BaLi4Sb2 (C2/m) (on the lattice of BaIn4Sb2) was studied in DFT-r2SCAN (remark: doubtful: the gap is so narrow that the bands may be crossed or inverted), where its calculated min. direct gap equals 0.164 eV.
Within DFT-HSE06, SiSe2 (P21/c) (-3% uniaxial strain along [010], other dimensions held) is found to have a calculated min. direct gap of 3.157 eV, an E_strained − E_unstrained of 2.687 meV/atom and a uniaxial stress (tension positive) of -1.019 GPa.
C6H2B2Br2Se4 (P-1) (on the lattice of C6H2B2Cl2Se4) was studied in HSE06+D3(BJ), where its calculated min. direct gap equals 3.868 eV.
Within HSE06+D3, C14H8S2 (P21/c) (at 2 GPa) is found to have a calculated min. direct gap of 3.185 eV and a hole eff. mass (directional harmonic avg.) of 1.925 m0.
Within GW (G0W0@r²SCAN), Y2InGaAl3As7 (Cm) is found to have a calculated min. direct gap of 1.874 eV.
Sn3O4 (P21/c) was studied in vdW-DF-cx, where its calculated min. direct gap equals 2.109 eV.
Within r²SCAN+rVV10, TiZr2SSe5 (P3m1) is found to have a calculated min. direct gap of 0.405 eV.
Li2Bi2O2SSe (P4mm) was studied in HSE06+D3, where its calculated min. direct gap equals 2.382 eV.
Within DFT-r2SCAN, KAlSe2 (I-42d) (at 8 GPa) is found to have a calculated min. direct gap of 3.498 eV.
Within GW (G0W0@r²SCAN), RbCuF6 (R-3) is found to have a calculated min. direct gap of 4.121 eV.
Within DD-RSH-CAM, C4H6S2 (P21/c) is found to have a calculated min. direct gap of 4.412 eV.
Ti4IrRh3As4 (P-43m) was studied in DFT-HSE06, where its calculated min. direct gap equals 1.707 eV and its hole eff. mass (directional harmonic avg.) equals 0.487 m0.